First-principles data

Si(100)(2×1) with two I atoms per dimer (one on each Si), etch step (*Si)2(*SiI)SiI + Cl2(g) → (*Si)2SiICl + *SiICl (Cl2 breaking the Si-Si dimer bond), 1.18 nm² cell by r2SCAN+rVV10 (remark: includes the strain of a crowded layer) → length of the new Si-Cl bond in the product (shorter of two) 2.08 Å, length of the new Si-Cl bond in the product (longer of two) 2.13 Å
β-phase Si3N4 (0001) surface functionalized with NH2 at 6.0 groups/nm² and NH at 6.0 groups/nm², etch step (*N)2(*NH)Si(SH) + HCl(g) → (*N)2(*NH)SiCl + H2S(g) (HCl replacing SH), 1.50 nm² cell by r2SCAN+rVV10 → length of the new Si-Cl bond in the product 2.10 Å